Simulation summary

PBEsol gives PdPt3Si2 in Amm2, orthorhombic a cell volume per atom of 14 Å³ per atom.